La8P3OTe4 (space group R-3m, no. 166)
functional: r2SCAN+rVV10
Fermi-level DOS including spin-orbit effects: 0.43 per eV per atom

C8H7CuO2S (space group Pc, no. 7)
functional: r2SCAN+rVV10
energy above hull (E_hull): 202 meV/atom
E_coh: 5.00 eV/atom
calculated density: 2.04 g/cm^3